Compound & Space group & Theory & Result \\
\hline
monoclinic CuZn$_2$AlSe$_4$ & Cm & DFT-HSE06 & theoretical E$_g$^dir 1.72 eV \\
cubic BiCu$_3$Ni$_4$O$_{12}$ & Im$\bar{3}$ & DFT-r2SCAN & ε at σ$_{max}$ in tension 16 %; ideal tensile strength along ⟨100⟩ 20.6 GPa \\